First-principles data

Formula & Symmetry & Case & Theory & Remark & E_vac − E_VBM [eV] \\
\hline
Cs2KI3 & P-3m1 & (11-20) surface, 10.5 Å film & HSE06 hybrid DFT & - & 5.89 \\
alpha-cristobalite GeO2 & P41212 & (001) surface, 10.8 Å film & r2SCAN+D3(BJ) & - & 8.34 \\
(001)-oriented niobium dioxide surface & P2_1/c, no. 14 & 10.1 Å film & DFT-LDA & - & 4.99 \\
(11-20)-oriented AlIn3As2Sb2 surface & P3m1, no. 156 & 8.8 Å film & HSE06 hybrid DFT & - & 5.23 \\
(010)-oriented HgCd2S3 surface & Cmc2_1, no. 36 & 7.2 Å film & vdW-DF2 & - & 6.03 \\
(110)-oriented PbCa3H2 surface & Cmcm, no. 63 & 20.8 Å film & GGA-PBEsol & - & 2.92 \\
HgZnO2 & R-3m & (11-20) surface, 4.8 Å film & r2SCAN+D4 & - & 5.70 \\
(100)-oriented PdCs2H4 surface & P4_2/mnm, no. 136 & 12.2 Å film & r2SCAN meta-GGA & - & 4.20 \\
Sn5GeS6 & - & sheet & WC & doubtful & 4.49 \\
Ti2GeO6 & P42/mnm & (001) surface, 8.8 Å film & r2SCAN+D3(BJ)-ATM & - & 6.70 \\
(010)-oriented V2Sc2O7 surface & C2/m, no. 12 & 8.9 Å film & GGA-PBEsol & - & 3.38 \\
(10-10)-oriented SnGe surface & P6_3mc, no. 186 & 15.0 Å film, hydrogen-capped & HSE06 hybrid DFT & - & 4.64 \\
AsP3 & Pm, no. 6 & nanosheet, 1 layer & DFT-LDA & doubtful & 5.73 \\
(100)-oriented TiHfS4 surface & P2_1, no. 4 & 17.4 Å film & r2SCAN meta-GGA & - & 6.30 \\
MgAuP & P3m1 & (11-20) surface, 4.1 Å film & HISS+SOC & doubtful: this k-mesh is coarse for a metal & 5.67 \\
IrSF & P3m1, no. 156 & nanosheet, 4 layers & DFT-LDA & doubtful: the smearing may have much effect on the result & 4.10 \\
Cu2ZrF8 & I422 & (101) surface, 14.1 Å film & HISS & - & 11.35 \\
Mg2C3 & C2/m & (100) surface, 14.0 Å film & GGA-PBEsol & - & 4.05 \\
Au3TlO6 & C2/m, no. 12 & nanosheet, 1 layer & r2SCAN+rVV10 & - & 6.83 \\
(100)-oriented SnPb2SSe2 surface & Imm2, no. 44 & 6.3 Å film & r2SCAN meta-GGA & - & 4.65 \\
ScBi4SbTe9 & Cm & sheet, 1 layer & rVV10 & doubtful & 5.54 \\
(100)-oriented AgCs3F4 surface & Immm, no. 71 & 10.1 Å film & HSE06 hybrid DFT & - & 4.28 \\
(010)-oriented Cd2Rb2OSe2 surface & C2/m, no. 12 & 4.3 Å film & HISS & - & 3.71 \\
TlAuBr4 & C2/m, no. 12 & nanosheet, 4 layers & r2SCAN meta-GGA & - & 6.91 \\